Q: What does r2SCAN meta-GGA give for Co2PAs (space group P-6m2)?
A: The density of states N(E) averaged over approximately E_F ± 0.2 eV is 0.546 states/eV per atom and the average Fermi velocity is 5.211 10⁵ m/s.